Computed values

## Sc$_2$MgO (space group R-3m, no. 166)
r2SCAN results
phonon-limited resistivity at 300 K along the most conductive direction (r2SCAN, with any spin-orbit correction): 46.08 μΩ·cm

## Re3Fe (space group P63/mmc)
r2SCAN results
volume: 13.8 Å³ per atom

## AgGaTeSe (space group Cc, no. 9)
HSE06 results
total magnetic moment per atom: 0.00 μB/atom

## Ca$_7$Sb$_3$N$_2$ (space group I4/mmm, no. 139)
r2SCAN, for the best-conducting or the mean polarisation results
remark: above a zero of ε1 at 1.09 eV that is too damped to count
first plasmon energy E$_p$ (best-conducting or mean polarisation): 13.00 eV

## lithium calcium orthosilicate (space group I-42m, no. 121)
Boltzmann equation in r2SCAN results
ratio of coherence conductivity κ$_c$ to total lattice thermal conductivity κ$_L$ at 300 K (BTE with the r2SCAN functional): 4.60 %
lattice thermal conductivity anisotropy ratio κ$_{max}$/κ$_{min}$ at 300 K (BTE, r2SCAN): 1.54
lowest directional κ$_L$ at 300 K (r2SCAN): 5.83 W/mK
mean relative spectral width of the phonon modes at 300 K from Boltzmann transport theory at the r²SCAN level: 1.70 %
mean κ$_{lat}$ at T = 300 K obtained by solving the phonon Boltzmann equation with r2SCAN force constants: 7.93 W/mK

## inverse perovskite Sc$_3$AlN
r2SCAN results
shear elastic modulus: 94 GPa
modulus of elasticity in tension: 222 GPa
experiment: Young's modulus = 249 GPa (cubic)

## TmZnAsO (space group P4/nmm, no. 129)
r2SCAN results
phononic thermal conductivity κ$_{ph}$ parallel to the crystallographic a axis at 300 K from the BTE at the r2SCAN level: 6.97 W/mK
r2SCAN lattice thermal conductivity κ$_L$ in the b direction at 300 K from the phonon Boltzmann equation: 6.97 W/mK
lattice thermal conductivity κ$_L$ in the c direction at 300 K from the phonon BTE with the r2SCAN functional: 2.57 W/mK
thermal-conductivity-weighted median phonon mean free path at 300 K from r2SCAN BTE calculations: 16.3 nm
average lattice thermal conductivity κ$_L$ at 300 K without isotope scattering (Boltzmann transport equation, r2SCAN): 5.53 W/mK
four-phonon (4ph) share of scattering among the phonons responsible for heat transport at 300 K from the Peierls–Boltzmann equation in r2SCAN: 9.0 %

## Y6As5 (space group C2/m), (10-1) surface
PBEsol results
work function: 3.56 eV

## ScSbTe$_3$ (space group Pnma, no. 62)
r2SCAN+rVV10 results
bulk modulus B$_0$: 28 GPa

## lithium orthoantimonate (space group I-43m, no. 217)
r2SCAN results
total magnetic moment per atom: 0.00 μB/atom

## Sc$_2$OsPb (space group P4/mmm, no. 123)
r2SCAN, from the optical spectrum results
plasma frequency of the conduction electrons: 4.66 eV

## aluminium tetraoxycarbide (space group Cmc2$_1$, no. 36), temperature: 300
HSE06 results
maximum directional lattice thermal conductivity κ$_{lat}$ at T = 300 K (BTE with HSE06 force constants): 60.58 W/mK
Tr(κ$_L$)/3 of the isotope-pure crystal at 300 K from the phonon Boltzmann equation with HSE06: 48.64 W/mK
four-phonon scattering rate normalized to the total rate for heat-carrying phonons at 300 K (BTE at the HSE06 level): 3.2 %
MFP below which phonons contribute 50% of κ$_{lat}$ at 300 K (HSE06, BTE): 204.1 nm
κ$_{lat}$ (a axis, 300 K, HSE06 BTE): 60.58 W/mK
lattice thermal conductivity along the b axis at 300 K from the Boltzmann transport equation with HSE06: 37.91 W/mK

## Ti4V3 (space group P21/m), (30-2) surface
r2SCAN results
surface energy per unit area: 2.10 J m-2

## Mg$_3$UN$_4$ (space group I4/mmm, no. 139)
r2SCAN results
bulk modulus B$_0$: 163 GPa

## Mn$_5$Co$_6$Ga (space group Cmmm, no. 65)
phonons alone in PBEsol, with the spins held in order, at 300 K results
intrinsic (phonon-limited) resistivity ρ at 300 K: 33.78 μΩ·cm

## BiIn$_2$Te$_3$ (space group P-3m1, no. 164)
r2SCAN+rVV10 results
density ρ: 7.17 g/cc
energy relative to the most stable decomposition products: 54 meV/atom
cohesive energy of the solid: 2.85 eV per atom
electronic density of states at the Fermi level N(E$_F$): 0.40 per eV per atom